Calculations on a surface Hf atom (bonded to 6 O, and to Cl of the adsorbate; 3.9 Å below the adsorbate-free surface's top heavy atom) beside intact adsorbed ZrCl4 on amorphous HfO2 with 6.7 F atoms/nm² (coverage 0.84 per nm²) with r2SCAN on r2SCAN+rVV10 geometries (remark: one small patch, and a learned potential made the glass; the surface is metastable, as it has a lower form; a bond of the surface opens) yield a Bader charge of Hf (ground state) of 2.63 e and a Bader charge of Hf (with the core hole, counting its charge) of 2.75 e.
Calculations on a C atom (bonded to O and W; one of 6 alike) of intact adsorbed W(CO)6 on amorphous Al2O3 with 7.2 F per nm² (coverage 0.90 per nm²) with r2SCAN+rVV10 (remark: one small patch, and a learned potential made the glass; the surface is metastable, as it has a lower form) yield a bond length C-O of 1.14 Å, a bond length C-W of 2.04 Å and a height above the adsorbate-free surface's top heavy atom of 3.3 Å.
With PBEsol on r2SCAN geometries, we obtain for an Os substitutional on Al in Al3Sc in Pm-3m (rich limits set by the pure elements or spontaneous vacancies, ignoring other compounds) (remark: not checked against measurements) a solution energy (Al-rich, Os from bulk Os) of 0.00 eV and a solution energy (Sc-rich, Os from bulk Os) of -0.63 eV.
Calculations on a zero-bias MIM junction of FE HfO2(111) (Pca2_1) with Ru(0001) on both sides (6 cation planes thick, hcp Ru strained to fit the film, abrupt single-domain model, polarization counted from cubic fluorite, with 1/2 O added for each outermost cation at its top interface, at the top electrode) with PBEsol on r2SCAN+rVV10 geometries (remark: the same calculation in r2SCAN+rVV10 missed its lab check; includes any change in the interface's bonding) yield a change in the electron barrier on polarization switching (pointing away from the electrode minus toward it) of -0.11 eV.